Simulation summary

Compound & Symmetry & Functional & Result \\
\hline
LaIn2 & Imma & r2SCAN & ρλ product along the least favorable axis 31.2 ×10⁻¹⁶ Ω m²; spin polarisation of the current 18 % \\
NiIr$_{2}$Zn & Cm & r2SCAN & ρλ product along the least favorable axis 17.0 ×10⁻¹⁶ Ω m² \\
SrCoZnP & P4/nmm & r2SCAN+rVV10 & ρλ product along the least favorable axis 45.8 ×10⁻¹⁶ Ω m²; spin polarisation of the current 9 % \\
BaGa2Ge2 & P-3m1 & r2SCAN & ρλ product along the least favorable axis 83.1 ×10⁻¹⁶ Ω m² \\
Y$_{6}$Bi$_{3}$Sb$_{2}$Se & C2/m & r2SCAN+rVV10 & ρλ product along the least favorable axis 47.5 ×10⁻¹⁶ Ω m² \\
Nb$_{2}$Co$_{3}$B$_{2}$ & C2/m & r2SCAN & ρλ product along the least favorable axis 20.3 ×10⁻¹⁶ Ω m² \\
HfFeAl$_{4}$ & Pmma & r2SCAN & ρλ product along the least favorable axis 45.8 ×10⁻¹⁶ Ω m² \\
YScZn & Pnma & r2SCAN & ρλ product along the least favorable axis 105 ×10⁻¹⁶ Ω m² \\
NiPd3Zn & C2/c & r2SCAN & ρλ product along the least favorable axis 14.4 ×10⁻¹⁶ Ω m²; spin polarisation of the current 63 % \\
Sc$_{4}$AgS$_{2}$ & Cmcm & r2SCAN & ρλ product along the least favorable axis 50.4 ×10⁻¹⁶ Ω m² \\
La$_{2}$SbTe & R$\bar{3}$m & r2SCAN+rVV10 & ρλ product along the least favorable axis 23.5 ×10⁻¹⁶ Ω m² \\
YMn6As4 & No. 187 & r2SCAN & ρλ product along the least favorable axis 46.7 ×10⁻¹⁶ Ω m²; spin polarisation of the current 7 % \\
Sc5Mn & C2/m & r2SCAN & ρλ product along the least favorable axis 94.3 ×10⁻¹⁶ Ω m² \\
Ag$_{3}$HfBr$_{2}$F$_{6}$ & C2/m & r2SCAN & ρλ product along the least favorable axis 142 ×10⁻¹⁶ Ω m²; spin polarisation of the current -75 % \\
SrCu$_{2}$Al$_{9}$ & I4$_{1}$/amd & r2SCAN & ρλ product along the least favorable axis 21.5 ×10⁻¹⁶ Ω m² \\
LaPtSn$_{3}$ & P2$_{1}$/m & r2SCAN & ρλ product along the least favorable axis 46.4 ×10⁻¹⁶ Ω m² \\
Fe$_{3}$Pd$_{3}$Pt$_{2}$ & Cmmm & r2SCAN & ρλ product along the least favorable axis 12.2 ×10⁻¹⁶ Ω m²; spin polarisation of the current 58 % \\
CaRhBi2 & Cmcm & r2SCAN+rVV10 & ρλ product along the least favorable axis 53.3 ×10⁻¹⁶ Ω m² \\
Ti$_{3}$WRh$_{2}$ & P4/mmm & r2SCAN & ρλ product along the least favorable axis 22.6 ×10⁻¹⁶ Ω m² \\
La3In4 & Cmcm & r2SCAN & ρλ product along the least favorable axis 67.9 ×10⁻¹⁶ Ω m² \\
MoCoZn & I4mm & r2SCAN & ρλ product along the least favorable axis 46.9 ×10⁻¹⁶ Ω m² \\
ScHf$_{2}$AlC & P4/mmm & r2SCAN & ρλ product along the least favorable axis 16.5 ×10⁻¹⁶ Ω m² \\
ErMgPd & P-62m & r2SCAN & ρλ product along the least favorable axis 26.9 ×10⁻¹⁶ Ω m² \\
Au3AlBi2 & No. 6 & r2SCAN & ρλ product along the least favorable axis 17.5 ×10⁻¹⁶ Ω m² \\